DFT results

Experimentally, SiO2 (α-quartz, P3121) has a band gap of 8.9 eV. With HSE06, we obtain for fluorite-type SiO₂ a calculated band gap of 3.59 eV. With TPSS, we obtain for ordered Sn₀.₁₂₅Si₀.₃₇₅Ge₀.₅ [I2₁2₁2₁] a calculated band gap of 0.39 eV.